Relaxed structures from a DFT study of the etch step (*O)3Si(NH2) + HF(g) + H2O(g) → (*O)2SiF(NH2) + *OH + H2O(g) (HF breaking the Si-O back bond, with H2O as the proton's relay) on α-cristobalite SiO2(101) with 4.9 single silanols per nm²

They can include metastable forms, forms that only their symmetry keeps from distorting, and reference structures, such as a clean host or a free molecule. Many lattices were held, and may come from another functional. Learned potentials proposed many of the starting structures, and made any amorphous part.

A slab (1 F, 20 H, 1 N, 64 O and 32 Si atoms), relaxed in r2SCAN+rVV10 with the first 40 atoms held:
118
Lattice="12.8567 0 0 -2.0524 12.6918 0 0 0 22.5" pbc="T T F"
H 7.08 2.814 6
H 3.353 5.987 6
H -0.375 9.16 6
H 8.755 12.333 6
H 1.73 0.184 6.474
H 10.859 3.357 6.474
H 7.132 6.53 6.474
H 3.405 9.703 6.474
O 5.86 1.102 7.332
O 2.133 4.275 7.332
O 11.262 7.448 7.332
O 7.535 10.621 7.332
Si 6.589 2.542 7.355
Si 2.862 5.715 7.355
Si -0.866 8.888 7.355
Si 8.264 12.061 7.355
Si 2.254 0.295 7.843
O 9.267 0.518 7.774
Si 11.383 3.467 7.843
O 5.539 3.691 7.774
Si 7.656 6.64 7.843
O 1.812 6.864 7.774
Si 3.929 9.813 7.843
O 10.941 10.037 7.774
O 0 2.816 7.898
O 9.129 5.989 7.898
O 5.402 9.162 7.898
O 1.675 12.335 7.898
Si 5.232 0.017 8.345
O 2.383 1.84 8.29
Si 1.505 3.19 8.345
O 11.512 5.013 8.29
Si 10.634 6.363 8.345
O 7.785 8.186 8.29
Si 6.907 9.536 8.345
O 4.058 11.358 8.29
O 7.806 2.577 8.414
O 4.078 5.75 8.414
O 0.351 8.923 8.414
O 9.481 12.096 8.414
Si 9.101 1.719 8.843
Si 5.383 4.894 8.849
O 10.41 2.667 8.869
O 6.681 5.854 8.864
Si 1.651 8.065 8.855
O 2.953 9.024 8.865
Si 10.775 11.236 8.853
O -0.773 12.189 8.868
O 5.228 0.638 9.833
O 1.537 3.786 9.849
O 10.697 7.023 9.814
O 6.931 10.201 9.819
O 8.85 1.138 10.329
O 5.239 4.312 10.35
O 10.537 10.652 10.337
O 1.485 7.481 10.353
O 9.349 5.279 11.2
O 5.534 8.504 11.22
Si 4.659 0.423 11.322
Si 0.965 3.561 11.341
Si 10.075 6.724 11.266
Si 6.324 9.911 11.278
O 0.253 2.118 11.434
O 1.843 11.704 11.438
O 9.005 7.877 11.631
O 3.675 1.639 11.709
O -0.073 4.75 11.682
O 5.296 11.09 11.705
O 10.955 0.621 11.815
Si 9.507 1.311 11.797
Si -1.746 10.793 11.847
Si 5.801 4.54 11.854
Si 2.004 7.685 11.877
O -0.272 10.142 11.904
O 7.271 3.909 12.07
O 3.483 7.059 12.077
O 9.654 2.861 12.208
O 5.909 6.107 12.22
O 5.918 0.496 12.343
Si 8.826 4.242 12.334
Si 5.02 7.45 12.346
O 2.121 9.245 12.268
O -1.611 12.338 12.293
Si 12.422 1.003 12.395
O 2.171 3.658 12.426
O 11.237 6.758 12.387
O 7.508 9.918 12.376
Si 1.2 10.572 12.418
Si 5.157 12.318 12.737
O 8.524 0.543 12.845
Si 3.496 2.814 12.807
Si -0.301 5.911 12.796
O 0.982 6.893 12.849
Si 8.807 9.027 12.754
O 10.105 9.982 12.831
O 4.783 3.783 12.85
O 9.052 4.903 13.806
O 5.21 8.125 13.818
O 12.216 1.506 13.904
O 1.105 11.052 13.945
H 9.961 4.869 14.142
O -0.656 5.27 14.241
H 6.117 8.124 14.156
O 8.421 8.345 14.184
O 3.232 2.215 14.297
H -0.024 2.084 14.395
H 8.82 7.489 14.379
H 4.626 10.711 14.375
H 1.681 11.719 14.361
N 4.814 11.715 14.361
H 3.84 1.53 14.643
H -0.03 4.634 14.637
H 3.703 12.343 14.789
H 5.572 11.883 15.017
F 4.8 0.131 15.071
H 1.84 2.9 15.072
O 0.942 3.218 15.324
H 0.862 3.068 16.271

A slab (1 F, 20 H, 1 N, 64 O and 32 Si atoms), relaxed in r2SCAN+rVV10 with the first 40 atoms held:
118
Lattice="12.8567 0 0 -2.0524 12.6918 0 0 0 22.5" pbc="T T F"
H 7.08 2.814 6
H 3.353 5.987 6
H -0.375 9.16 6
H 8.755 12.333 6
H 1.73 0.184 6.474
H 10.859 3.357 6.474
H 7.132 6.53 6.474
H 3.405 9.703 6.474
O 5.86 1.102 7.332
O 2.133 4.275 7.332
O 11.262 7.448 7.332
O 7.535 10.621 7.332
Si 6.589 2.542 7.355
Si 2.862 5.715 7.355
Si -0.866 8.888 7.355
Si 8.264 12.061 7.355
Si 2.254 0.295 7.843
O 9.267 0.518 7.774
Si 11.383 3.467 7.843
O 5.539 3.691 7.774
Si 7.656 6.64 7.843
O 1.812 6.864 7.774
Si 3.929 9.813 7.843
O 10.941 10.037 7.774
O 0 2.816 7.898
O 9.129 5.989 7.898
O 5.402 9.162 7.898
O 1.675 12.335 7.898
Si 5.232 0.017 8.345
O 2.383 1.84 8.29
Si 1.505 3.19 8.345
O 11.512 5.013 8.29
Si 10.634 6.363 8.345
O 7.785 8.186 8.29
Si 6.907 9.536 8.345
O 4.058 11.358 8.29
O 7.806 2.577 8.414
O 4.078 5.75 8.414
O 0.351 8.923 8.414
O 9.481 12.096 8.414
Si 9.103 1.721 8.843
Si 10.774 11.234 8.845
O 10.412 2.668 8.869
Si 5.384 4.894 8.852
O 6.681 5.854 8.863
Si 1.651 8.065 8.859
O 2.953 9.024 8.863
O -0.777 12.19 8.871
O 5.23 0.639 9.834
O 10.692 7.042 9.802
O 6.94 10.201 9.818
O 1.51 3.781 9.851
O 8.877 1.144 10.336
O 10.52 10.624 10.317
O 5.252 4.313 10.355
O 1.487 7.491 10.361
O 9.385 5.282 11.202
O 5.543 8.506 11.223
Si 4.657 0.426 11.325
Si 10.081 6.743 11.256
Si 6.328 9.914 11.277
Si 0.971 3.606 11.363
O 1.832 11.708 11.422
O 0.225 2.172 11.502
O 8.99 7.88 11.616
O 3.675 1.64 11.719
O -0.061 4.794 11.708
O 5.305 11.1 11.69
Si 9.505 1.324 11.814
Si -1.74 10.753 11.812
O 10.962 0.639 11.878
Si 5.813 4.54 11.863
Si 2.008 7.698 11.886
O -0.266 10.11 11.859
O 7.294 3.932 12.075
O 3.486 7.069 12.078
O 9.664 2.87 12.235
O 5.908 6.11 12.228
O -1.591 12.31 12.23
Si 8.848 4.265 12.347
Si 5.024 7.454 12.35
O 2.138 9.261 12.272
O 5.913 0.48 12.352
Si 12.464 0.974 12.374
O 2.207 3.693 12.401
O 11.252 6.826 12.357
O 7.514 9.928 12.377
Si 1.192 10.573 12.396
Si 8.805 9.023 12.747
Si 5.157 12.307 12.746
O 8.518 0.549 12.848
Si 3.501 2.819 12.821
Si -0.312 5.961 12.82
O 10.11 9.98 12.822
O 4.81 3.766 12.856
O 0.986 6.927 12.87
O 9.083 4.94 13.809
O 5.211 8.135 13.819
O 1.025 11.075 13.91
O 12.474 1.42 13.951
H 10.002 4.953 14.13
H 6.113 8.115 14.172
O 8.432 8.345 14.18
O 3.204 2.242 14.304
O -0.73 5.354 14.25
H 8.827 7.487 14.377
H 4.67 10.671 14.362
H 1.634 11.69 14.358
N 4.842 11.677 14.354
H 12.504 0.69 14.578
H 3.813 1.581 14.675
H -0.101 4.738 14.722
H 3.658 12.313 14.818
H 0.377 2.762 14.893
H 5.59 11.858 15.018
F 4.79 0.063 15.095
H 1.712 3.4 15.24
O 0.761 3.517 15.374

A slab (1 F, 20 H, 1 N, 64 O and 32 Si atoms), relaxed in r2SCAN+rVV10 with the first 40 atoms held:
118
Lattice="12.8567 0 0 -2.0524 12.6918 0 0 0 22.5" pbc="T T F"
H 7.08 2.814 6
H 3.353 5.987 6
H -0.375 9.16 6
H 8.755 12.333 6
H 1.73 0.184 6.474
H 10.859 3.357 6.474
H 7.132 6.53 6.474
H 3.405 9.703 6.474
O 5.86 1.102 7.332
O 2.133 4.275 7.332
O 11.262 7.448 7.332
O 7.535 10.621 7.332
Si 6.589 2.542 7.355
Si 2.862 5.715 7.355
Si -0.866 8.888 7.355
Si 8.264 12.061 7.355
Si 2.254 0.295 7.843
O 9.267 0.518 7.774
Si 11.383 3.467 7.843
O 5.539 3.691 7.774
Si 7.656 6.64 7.843
O 1.812 6.864 7.774
Si 3.929 9.813 7.843
O 10.941 10.037 7.774
O 0 2.816 7.898
O 9.129 5.989 7.898
O 5.402 9.162 7.898
O 1.675 12.335 7.898
Si 5.232 0.017 8.345
O 2.383 1.84 8.29
Si 1.505 3.19 8.345
O 11.512 5.013 8.29
Si 10.634 6.363 8.345
O 7.785 8.186 8.29
Si 6.907 9.536 8.345
O 4.058 11.358 8.29
O 7.806 2.577 8.414
O 4.078 5.75 8.414
O 0.351 8.923 8.414
O 9.481 12.096 8.414
Si 9.1 1.719 8.845
Si 5.383 4.894 8.847
O 10.41 2.667 8.867
O 6.681 5.854 8.864
Si 1.651 8.065 8.851
O 2.953 9.023 8.867
Si 10.777 11.237 8.853
O -0.773 12.19 8.868
O 5.243 0.658 9.824
O 10.701 7.02 9.815
O 6.918 10.191 9.825
O 1.531 3.779 9.852
O 8.849 1.14 10.33
O 5.228 4.305 10.342
O 1.472 7.475 10.345
O 10.561 10.65 10.343
O 9.34 5.271 11.19
O 5.521 8.5 11.24
Si 4.639 0.41 11.295
Si 0.949 3.548 11.34
Si 10.067 6.715 11.261
Si 6.305 9.914 11.289
O 1.809 11.683 11.299
O 0.211 2.115 11.422
O 8.998 7.871 11.618
O 3.639 1.613 11.686
O -0.075 4.749 11.682
O 5.285 11.094 11.715
Si 9.471 1.307 11.814
Si 5.783 4.523 11.849
O 10.92 0.614 11.856
Si 1.994 7.672 11.866
Si 11.09 10.803 11.865
O -0.287 10.163 11.998
O 7.257 3.902 12.058
O 3.467 7.044 12.069
O 9.637 2.86 12.223
O 5.889 6.09 12.219
Si 8.808 4.241 12.328
O 2.111 9.238 12.251
Si 1.232 10.591 12.343
O -1.641 12.345 12.316
O 5.851 0.44 12.361
Si 12.391 1.014 12.408
O 2.147 3.621 12.433
O 11.224 6.747 12.389
Si 5.005 7.435 12.352
O 7.497 9.907 12.381
O 8.467 0.557 12.844
Si 3.48 2.779 12.799
O 4.766 3.752 12.832
Si -0.31 5.906 12.796
O 0.965 6.904 12.847
Si 8.791 9.01 12.75
O 10.086 9.976 12.835
Si 5.113 12.3 12.782
O 9.022 4.929 13.792
O 5.165 8.08 13.838
O 1.412 11.283 13.802
O 12.219 1.531 13.916
H 9.921 4.871 14.149
O -0.65 5.271 14.247
H 6.071 8.129 14.175
O 8.432 8.304 14.175
O 3.227 2.182 14.289
H 8.75 7.401 14.3
H -0.012 2.113 14.392
H 4.336 10.856 14.449
N 4.808 11.756 14.401
H -0.018 4.635 14.635
H 0.987 10.895 14.57
H 3.921 1.617 14.695
H 5.814 0.074 15.028
H 5.635 11.703 14.987
H 1.864 2.902 15.061
O 0.968 3.231 15.316
F 5.165 0.709 15.439
H 0.887 3.08 16.263

A slab (1 F, 20 H, 1 N, 64 O and 32 Si atoms), relaxed in r2SCAN+rVV10 with the first 40 atoms held:
118
Lattice="12.8567 0 0 -2.0524 12.6918 0 0 0 22.5" pbc="T T F"
H 7.08 2.814 6
H 3.353 5.987 6
H -0.375 9.16 6
H 8.755 12.333 6
H 1.73 0.184 6.474
H 10.859 3.357 6.474
H 7.132 6.53 6.474
H 3.405 9.703 6.474
O 5.86 1.102 7.332
O 2.133 4.275 7.332
O 11.262 7.448 7.332
O 7.535 10.621 7.332
Si 6.589 2.542 7.355
Si 2.862 5.715 7.355
Si -0.866 8.888 7.355
Si 8.264 12.061 7.355
Si 2.254 0.295 7.843
O 9.267 0.518 7.774
Si 11.383 3.467 7.843
O 5.539 3.691 7.774
Si 7.656 6.64 7.843
O 1.812 6.864 7.774
Si 3.929 9.813 7.843
O 10.941 10.037 7.774
O 0 2.816 7.898
O 9.129 5.989 7.898
O 5.402 9.162 7.898
O 1.675 12.335 7.898
Si 5.232 0.017 8.345
O 2.383 1.84 8.29
Si 1.505 3.19 8.345
O 11.512 5.013 8.29
Si 10.634 6.363 8.345
O 7.785 8.186 8.29
Si 6.907 9.536 8.345
O 4.058 11.358 8.29
O 7.806 2.577 8.414
O 4.078 5.75 8.414
O 0.351 8.923 8.414
O 9.481 12.096 8.414
Si 9.11 1.721 8.848
Si 10.775 11.236 8.848
O 10.408 2.678 8.866
Si 5.379 4.892 8.856
O 6.681 5.85 8.864
Si 1.651 8.065 8.857
O 2.954 9.023 8.866
O -0.772 12.186 8.868
O 5.216 0.634 9.831
O 1.557 3.853 9.813
O 10.671 7.008 9.821
O 6.905 10.194 9.825
O 10.512 10.652 10.327
O 8.955 1.135 10.35
O 5.217 4.318 10.362
O 1.472 7.482 10.353
O 0.241 2.111 11.229
O 9.238 5.322 11.226
O 5.519 8.498 11.249
Si 4.627 0.426 11.316
Si 0.937 3.573 11.272
Si 10.021 6.74 11.267
Si 6.297 9.914 11.289
O 1.848 11.688 11.453
O -0.141 4.726 11.62
O 8.995 7.932 11.624
O 3.624 1.634 11.668
O 5.264 11.09 11.726
Si -1.747 10.801 11.825
Si 9.532 1.352 11.85
Si 5.714 4.521 11.893
Si 1.962 7.673 11.889
O -0.287 10.127 11.865
O 11.004 0.752 12.063
O 7.188 3.897 12.138
O 3.445 7.063 12.1
O 9.59 2.911 12.243
O -1.565 12.355 12.226
O 5.907 0.534 12.314
O 5.838 6.087 12.274
O 2.077 9.226 12.302
Si 12.561 1.067 12.354
O 2.102 3.652 12.388
Si 8.739 4.279 12.365
O 11.188 6.744 12.385
Si 4.981 7.452 12.375
O 7.487 9.95 12.382
Si 1.17 10.568 12.428
Si 5.135 12.361 12.708
O 8.537 0.516 12.826
Si 3.392 2.767 12.813
Si -0.355 5.872 12.75
O 0.929 6.85 12.828
Si 8.796 9.073 12.757
O 10.089 10.039 12.83
O 4.692 3.741 12.871
O -0.08 1.725 13.824
O 8.957 4.939 13.838
O 5.176 8.151 13.838
O 1.029 11.059 13.939
H 0.823 1.683 14.18
O 3.028 2.103 14.235
H 9.864 4.904 14.179
O -0.731 5.176 14.175
H 6.074 8.104 14.196
O 8.421 8.39 14.187
N 4.762 11.702 14.35
H -0.287 4.351 14.401
H 8.851 7.557 14.41
H 4.744 10.68 14.386
H 1.594 11.756 14.36
H 3.604 1.369 14.57
H 6.851 2.569 14.619
H 3.788 12.112 14.647
F 4.61 0.148 14.935
O 6.834 1.698 15.029
H 5.422 12.059 15.042
H 5.893 1.47 15.112
